lutetium hafnium nitride (Lu3HfN4) in Cmmm, constrained to the Y3HfN4 lattice by DFT-r2SCAN => density of states within about 0.2 eV of the Fermi energy 0.134 states/eV per atom
C6H11NO2 in Pna21, at 6 GPa by M06-SX => calculated minimum direct energy gap 6.784 eV
rhenium molybdenum telluride (Re2MoTe6) in C2/m by optB88-vdW => density of states within about 0.2 eV of the Fermi energy 0.642 states/eV per atom
aluminum silicide (Al6Si5) in R-3c, at 20 GPa by DFT-HSE06 => calculated minimum direct energy gap 1.387 eV, hole effective mass mh* harmonically averaged over directions 0.361 m_0
MnFePt2Ni4 in Pmm2 by PET-OMat-S (machine-learned potential) => B0 92 GPa
ordered InP0.25As0.5Sb0.25 in I-4 by DFT-r2SCAN => median optical transition energy E_med 3.300 eV
ordered Sc0.8Ga0.2N in I-4m2 by OFR2 (remark: doubtful) => conduction-band effective mass 0.92 m_0
PuOI in P4/nmm by HSE06+D3(BJ) => highest spin magnetic moment among all atomic sites 4.413 μ_B